Calculations on I-Cu2WS4 (space group I-42m) with r2SCAN yield a shear elastic modulus of 19.9 GPa and a Young modulus of 52 GPa.